Calculated properties

monoclinic HfO2 in P21/c, Be on Hf's site, net spin 0 μB at charge 0 and 1 μB at charge -1, in a metastable form at charge -1
functional: DD-r²SCAN
remark: it has rearranged away from the named sites; the same atoms are lower as another defect; one charge is never the lowest (negative U); from an extrapolated curve; such values missed their lab check
energy released on relaxing charge state 0 from the equilibrium geometry of charge state -1 to its own: 3.18 eV